Within DFT (r2SCAN), a neutral O vacancy defect (VO) in Hf3O8Si (I-42m, tetragonal) (8i site at (0.2, 0.2, 0.42), O-rich conditions) is found to have an energy of formation of 6.33 eV.

A neutral In vacancy defect (VIn) in In2Ir (Fddd, orthorhombic) (Wyckoff site 16g, x = 0.12, y = 0.12, z = 0.54, indium-rich environment) was studied in DFT (r2SCAN), where its energy of formation equals 1.55 eV.

Within DFT (r2SCAN), a neutral Rh vacancy defect (VRh) in La2Rh3Si5 (Ibam, orthorhombic) (8j site at (0.11, 0.64, 0), Rh-rich conditions) is found to have an energy of formation of 2.76 eV.

Within DFT (r2SCAN), a neutral Ti vacancy defect (VTi) in ordered Zr0.125Ti0.875N (Fm-3m, cubic) (Wyckoff 24d, x = 0, y = 0.25, z = 0.25, titanium-rich growth) is found to have an energy of formation of 2.83 eV.

A neutral Se vacancy defect (VSe) in chalcopyrite AgGaSe2 (selenium-rich environment) was studied in DFT (r2SCAN), where its energy of formation equals 2.54 eV.

A neutral S vacancy defect (VS) in chalcopyrite AgGaS2 (sulfur-rich environment) was studied in DFT (r2SCAN), where its energy of formation equals 2.57 eV.

A neutral Zn vacancy defect (VZn) in Ba3In2O11Zn5 (F-43m, cubic) (lattice site 16e, (x, y, z) = (0.42, 0.42, 0.42), at the Zn-rich chemical potential) was studied in DFT (r2SCAN), where its energy of formation equals 5.63 eV.

A neutral Ba vacancy defect (VBa) in BaFe4O7 (P63/m, hexagonal) (barium-rich environment) was studied in r2SCAN+U, where its energy of formation equals 8.32 eV.

A neutral Ca vacancy in CaGeO3 perovskite (Pnma) (Ca-rich) was studied in DFT (r2SCAN), where its energy of formation equals 10.31 eV.

Within DFT (r2SCAN), a neutral Rh vacancy in Rh3In2S2 (R-3m) (Rh-rich) is found to have an energy of formation of 1.70 eV.

Within r2SCAN+U, a neutral Si vacancy defect (VSi) in langasite-type Fe3NbO14Si2Sr3 (silicon-rich environment) is found to have an energy of formation of 12.55 eV.

Within r2SCAN+U, a neutral O vacancy defect (Va_O) in α-O4TeV (P21/c, monoclinic) (lattice site 4e, (x, y, z) = (0.24, 0.55, 0.51), at the O-rich chemical potential) is found to have an energy of formation of 3.33 eV.